Simulation summary

aluminum at the coincidence interface joining Ru(0001) to β-Si3N4(0001), energetically preferred site, 1.58 nm² of interface per solute atom, 25:3 surface cells matched at 30°, mismatch strain of 2.6% and 2.6% taken up by Si3N4
functional: r2SCAN
remark: an idealized interface, with no sites tried inside the Si3N4
nearest N neighbour distance from the Al solute: 1.93 angstrom
nearest Ru neighbour distance from the Al solute: 2.66 angstrom
Bader charge of the Al solute: 1.96 e
Hirshfeld-partitioned magnetic moment of solute Al: 0.00 μ_B
Voronoi cell volume of the Al solute: 14.9 Å³

Al at the coincidence interface of Cu(111) with β-Si3N4(0001), most stable site, one solute atom per 0.50 nm², matched at 9:1 surface cells, rotated by 0°, Si3N4 strained by -0.3% and -0.3%
functional: r2SCAN
remark: an idealized interface, with no sites tried inside the Si3N4
nearest N neighbour distance from the Al solute: 1.90 angstrom
nearest Cu neighbour distance from the Al solute: 2.47 angstrom
nearest Si neighbour distance from the Al solute: 2.58 angstrom
Bader charge of the Al solute: 1.98 e
Voronoi cell volume of the Al solute: 12.2 Å³